DFT results

NaNiMn12Fe3W6O36 (P1); r2SCAN+U; bulk elastic modulus: 126 GPa